HfTeV (P4/nmm)
functional: r²SCAN+rVV10
D_calc: 8.91 g/cm^3
signed distance to the hull of all other phases (positive above): 97 meV/atom
cohesive energy per atom: 5.15 eV per atom
DOS at EF: 0.31 per eV per atom

AsIn4P3 (P-43m)
functional: r²SCAN+rVV10
D_calc: 4.98 g/cm^3
signed distance to the hull of all other phases (positive above): 4 meV/atom
cohesive energy per atom: 3.39 eV per atom